Calculated properties

When double perovskite NaBa2OsO6 is calculated with HSE06, the calculated min. direct gap is 1.18 eV.

We ran r²SCAN+U on triclinic MnGa(PO4)2 (space group P-1, No. 2) and found that its K0 is 109 GPa.

When trigonal Li7ScHf2N6 (space group P-31m, No. 162) is calculated with HSE06, the calculated min. direct gap is 3.64 eV and the calculated band gap including spin-orbit coupling is 2.72 eV.

We ran HSEsol on Cu16CdBe7SnSi7Te32 (space group Cm) and found that its net spin moment is 0.00 μB per atom.

We ran r²SCAN on orthorhombic ordered Ge0.5Si0.5O2 (space group Cmmm, No. 65) and found that its net spin moment is 0.00 μB per atom.

We ran r²SCAN+rVV10 on NaInI3 (space group R-3) and found that its density ρ is 4.42 g cm⁻³, its energy relative to the most stable decomposition products is 28 meV per atom and its cohesive energy is 2.54 eV per atom.

When a neutral Ti vacancy in LuScTi4Ni8Pd10 (space group P4mm) (Ti-rich) is calculated with r²SCAN, the energy of formation is 3.53 eV.

We ran learned potential, on a structure that it relaxed and DFT didn't on the (101) surface of CaMgPd (space group Pnma) and found that its ΔE_H* (MLFF energy and relaxation, not DFT-relaxed) is -0.44 eV, its CO adsorption energy from a machine learning potential (structure relaxed with that potential, not DFT) is -0.74 eV and its machine-learning force field (MLFF) ΔE_ads(H) − ΔE_ads(CO) after MLFF relaxation with no DFT refinement is 0.30 eV.